Computed values

shorted HfO₂ FeCAP (Pca21 phase, (001) orientation) with RuAl(110) on both sides, 8 cation planes thick, CsCl-type RuAl strained to fit the film, abrupt single-domain model, polarization counted from cubic fluorite, polarized from bottom to top, with one O moved from the film's outermost layer into the electrode at the bottom interface, one per 79 Å², neutral cell, planes counted from the interface that the polarization points away from / r2SCAN+rVV10 (remark: not checked against measurements) / energy shift of the bands in cation layer 1 upon defect formation (EF set to zero): 0.05 eV / energy shift of the bands in cation layer 2 upon defect formation (EF set to zero): -0.01 eV / energy shift of the bands in cation layer 3 upon defect formation (EF set to zero): 0.01 eV / energy shift of the bands in cation layer 4 upon defect formation (EF set to zero): 0.02 eV / energy shift of the bands in cation layer 5 upon defect formation (EF set to zero): 0.02 eV / energy shift of the bands in cation layer 6 upon defect formation (EF set to zero): 0.02 eV
wurtzite Al₀.₆₇Sc₀.₃₃N(0001) film sandwiched between Ti-terminated TiN(111) electrodes under short-circuit conditions, 8 cation planes thick, ordered alloy with zigzag chains of the rarer cation, rock-salt TiN strained to fit the film, abrupt single-domain model, polarized from bottom to top, with one added N atom in the top electrode, one per 55 Å², neutral cell, planes counted from the interface that the polarization points away from / r2SCAN+rVV10 (remark: not checked against measurements; the electrode is strained by up to 5.6%) / energy shift of the bands in cation layer 1 upon defect formation (EF set to zero): 0.03 eV / energy shift of the bands in cation layer 2 upon defect formation (EF set to zero): 0.04 eV / energy shift of the bands in cation layer 3 upon defect formation (EF set to zero): 0.04 eV / energy shift of the bands in cation layer 4 upon defect formation (EF set to zero): 0.04 eV / energy shift of the bands in cation layer 5 upon defect formation (EF set to zero): 0.04 eV / energy shift of the bands in cation layer 6 upon defect formation (EF set to zero): 0.04 eV
short-circuited TiN(111)/Pca2_1-Hf₀.₅Zr₀.₅O₂(001)/TiN(111) heterostructure with each electrode terminated by its Ti plane, 8 cation planes thick, ordered alloy, rock-salt TiN strained to fit the film, abrupt single-domain model, polarization counted from cubic fluorite, polarized from bottom to top, with one added O atom between cation planes 5 and 6 from the bottom, one per 79 Å², neutral cell, planes counted from the interface that the polarization points away from / r2SCAN+rVV10 (remark: not checked against measurements; the added atom left the layer that it was put in; the film became distorted at an interface) / energy shift of the bands in cation layer 1 upon defect formation (EF set to zero): 0.00 eV / energy shift of the bands in cation layer 2 upon defect formation (EF set to zero): 0.03 eV / energy shift of the bands in cation layer 3 upon defect formation (EF set to zero): 0.05 eV / energy shift of the bands in cation layer 4 upon defect formation (EF set to zero): 0.06 eV / energy shift of the bands in cation layer 5 upon defect formation (EF set to zero): 0.05 eV / energy shift of the bands in cation layer 6 upon defect formation (EF set to zero): -0.02 eV